First-principles data

[r2SCAN-D4//ωB97X-D3(BJ)] dissociative attachment process e + AsCl₂(NCO) → Cl⁻ + AsCl(NCO) in the gas phase (remark: not checked against measurements): 0 K thermochemical limit for the reaction = -0.38 eV
[r2SCAN-D4/SMD//B3LYP-D4 with no outer waters] the aqueous conversion of [Ce(C2H5NO2)(OH)(H2O)5]³⁺ (distorted dodecahedral, singlet, ligand bound by 2 carboxyl O, protonated at amine N) to [Ce(C2H5NO2)(OH)(H2O)6]³⁺ (dodecahedral, singlet, ligand bound by 1 carboxyl O, protonated at amine N), balanced by liquid water; ligand, in any protonation state: glycinate (remark: not checked against measurements): standard free energy change ΔG° at 25 °C = 8.3 kJ mol⁻¹
[TASK] H_i in the interfacial region of Si₃N₄ on Si(001), 8.5 Å into the Si from interface 1, bonded to 2 Si at charge +1, bonded to 1 Si at charge -1 (remark: one site in one model; shallow levels aren't counted): most stable defect charge state with the Fermi energy at the top of the silicon valence band = 1 e, stable charge state with the Fermi level at the conduction band minimum of Si = -1 e
[PBE0-D3(BJ)/SMD//B3LYP-D4] oxidation of the Ge–Si bond in the SiGe cluster model GeH₃-SiH₃ by HO₂⁻ in water, 3 further explicit waters, etchant at 1 mol/L, multistep oxidation (remark: this method missed its lab check): G_rel of the reactant complex (RC) at 25 °C, with the infinitely separated reactants set to zero = 30.1 kJ mol⁻¹, free energy of the Si–O bond-forming transition state TS1 relative to the isolated reactants at 25 °C = 32.9 kJ mol⁻¹, relative Gibbs energy of the intermediate (bond unbroken, 25 °C, separated reactants = 0) = 17.9 kJ mol⁻¹, Gibbs energy of the second transition state relative to the separated reactants (Ge-O forms, Ge-Si breaks, O-O breaks and H transfer, 25 °C) = 40.8 kJ/mol, Gibbs free energy of the product complex relative to the separated reactants at 25 °C = -406.5 kJ mol⁻¹
[transition-state theory on HSE06-D3(BJ)//r2SCAN+rVV10] amorphous HfO₂ with 6.7 OH per 100 Å² of surface, reaction O-H* + SiPh(OMe)3 → O-SiPh(OMe)2* + MeOH (SiPh(OMe)3 = trimethoxy(phenyl)silane), 1.19 nm² cell, gas at 10 Pa (remark: r2SCAN+rVV10 missed its lab check on sticking probabilities; one patch of a glass that a learned potential made; the saddle covers only part of the step): log10(k_−1/s⁻¹) for the reverse step at 250 °C = 7.6, log10 γ (γ = reaction probability per collision) at 250 °C = 0.0
[HSE06 hybrid DFT] GaInO₄Zn in P2/m, no. 10, Cr_Ga center, Ga and Zn ordered in rows, charge +2, spin 1/2, about Cs symmetry, nucleus: In with 6 O at 2.13 to 2.27 Å, 3.61 Å from the atom with the most spin, mean of 2 alike (remark: the isotropic part lacks core polarization): isotropic hyperfine coupling constant a_iso for ¹¹⁵In = 18.2 MHz, anisotropic ¹¹⁵In hyperfine interaction constant b (A∥ = a + 2b) = 2.50 MHz
[r2SCAN meta-GGA] added Al atom in a-MgSiO₃, charge 0, mean over cells (remark: a learned potential made the glass; charge or spin leaves the guest in some cells): Bader charge on the aluminum (Al) atom before migration = 2.59 e, total magnetisation at the starting point of the migration path = 1 Bohr magnetons, shortest interatomic distance to Al in the initial state of migration = 1.77 Å, strain energy of the amorphous host at the initial state of the hop = 10.82 eV
[ωB97M-V/SMD//B3LYP-D4] hydrolytic cleavage of the silicon–tin bond of the SiGeSn model compound SiH₃-SnH₃ by H2O in an aqueous medium, 3 further explicit waters, in pure water, direct path with no adduct (remark: this method missed its lab check): relative electronic energy of the pre-reactive complex (separated reactants set to zero) = -18.9 kJ mol⁻¹, electronic energy of the first transition state relative to the separated reactants (Si-O forms, Si-Sn breaks and H transfer) = 50.6 kJ/mol, ΔE_elec of the intermediate (bond ruptured, new substituent on the central atom) relative to infinitely separated reactants = 22.6 kJ mol⁻¹, second-step (2 H transfers) transition-state electronic energy relative to the reactants at infinite separation = 46.0 kJ mol⁻¹, ΔEel(separated reactants → product complex) = -64.8 kJ mol⁻¹